Simulation summary

MACE-MPA-0 (machine-learned potential) run on Al2Ga2Sc3Hf (C2/m) (remark: doubtful: the cell and its end members may not have kept one structure) finished: energy of mixing ΔE_mix (reference states: Sc2GaAl and Hf2GaAl, both in space group Cmmm) = 10.56 meV atom⁻¹